Computed values

r²SCAN+rVV10 predicts that Pd3P2S8 (0001) (space group P-3m1) (S termination above P) has a surface energy of 0.20 J m⁻².